Simulation summary

HSE gives the (100) Zn₃Cd₂S₃Se₂ surface [Imm2] (film 7.9 angstroms in thickness) an ionization potential of 6.43 eV. HSE12s gives the (110) Ga₂CoRu surface [Fm3̄m] (film 8.3 angstroms in thickness) a workfunction of 4.71 eV. mBEEF gives PtPdGe [P6₃mc] (remark: doubtful: it includes the strain energy of another functional's geometry) a formation energy per atom of -0.57 eV/atom. GAM gives SnPdNi₃Ag [R3m] a formation energy per atom of -0.06 eV/atom. HSEsol predicts that a sheet of Mn2Ga2Se5 (remark: not the ground state) has a maximum local spin moment of 4.599 Bohr magnetons. AM05 gives the (112̄0) CuNiSr₂P₂ surface [P6̄m2] (film 4.0 angstroms in thickness) (remark: doubtful: it includes the strain energy of another functional's geometry) a surface formation energy of 1.11 J/m2. MS-PBEl predicts that Se(Br) (6-fold site) in bromide of Millon's base (Hg₂NBr) (1/8 substitution) has a total spin magnetic moment of the cell of 1 Bohr magnetons and a maximum local spin moment of 0.490 Bohr magnetons. HSE predicts that BaAu2O2 [Fddd] has a calculated largest gap near E_F of 2.468 eV and a calculated electronic gap between occupied and empty levels of 2.468 eV. r2SCAN+D3(BJ) predicts that the (110) AuMgSb surface [F4̄3m] (film 13.7 angstroms in thickness) has an average DOS within approximately ±0.2 eV of the Fermi level of 0.157 states/eV per atom. GGA-PBEsol gives the (110) AlAu₄Y₅ surface [P4/mmm] (film 10.1 angstroms in thickness) a surface formation energy of 1.13 J/m2. r²SCAN predicts that Zr substituting for Nb (14-fold site) in Nb4W2Mo3 [P-3m1] (1 in 16) has a substitution energy E_sub of 0.52 eV. r2SCAN+rVV10 predicts that BiInAuNi₃ [P3m1] has a formation energy per atom of 0.07 eV/atom. r2SCAN+SOC predicts that NbTaC₂ [P4/nmm] has an average DOS within approximately ±0.2 eV of the Fermi level of 0.320 states/eV per atom. PBEsol+DMFT gives Lu substituting for Mo in wolframite-type NiMoO4 [P2/c] (1 in 8) (remark: not the ground state) a maximum dynamically screened moment of a d shell in the paramagnetic state of 1.786 Bohr magnetons and a max. instantaneous d moment of 1.855 Bohr magnetons. GGA-PBEsol gives Mo substituting for Pd in L12 PdCu3 [Pm-3m] (1 in 8) a substitution energy E_sub of 2.19 eV. HSE gives the (0001) Pt₃U surface [P6₃/mmc] (film 7.4 angstroms in thickness) (remark: doubtful: it includes the strain energy of another functional's geometry) a surface formation energy of 1.06 J/m2. r2SCAN+SOC predicts that Bi(Zr) (8-fold site) in D88 Zr₅Si₃ (1/20 substitution) has an average DOS within approximately ±0.4 eV of the Fermi level of 0.530 states/eV per atom. HISS gives Sn₄AgNi₂ [C2/m] an average DOS within approximately ±0.4 eV of the Fermi level of 0.264 states/eV per atom. r2SCAN+D3(BJ) gives Ta₄C₂Se₃S [Pm] an average bond length from S to its 3 closest atoms of 2.483 Å and an average bond length from Se to its 3 closest atoms of 2.606 Å. r²SCAN gives the (010) surface of BaCaO2 [Pnma] (5.5 Å film) a conduction band minimum below the vacuum level of 0.84 eV. DFT-LDA gives AlAg₂TeSe₄ [P1] an average DOS within approximately ±0.4 eV of the Fermi level of 0.363 states/eV per atom. HSE06+D3 predicts that a two-dimensional structure of MoWS₂Se₂ [P2/m] (layer number N = 1) (remark: doubtful) has a conduction band minimum below the vacuum level of 4.10 eV. GGA-PBEsol predicts that Co₂RhFeN [P2/m] has an average DOS within approximately ±0.4 eV of the Fermi level of 1.045 states/eV per atom, a spin polarization near the Fermi level of -31.64 % and a maximum local spin moment of 2.441 Bohr magnetons. GGA-PBEsol gives Ti substituting for Al in CuAlCl4 [I-4] (1 in 5) a total spin magnetic moment of the cell of 1 Bohr magnetons and a maximum local spin moment of 0.795 Bohr magnetons.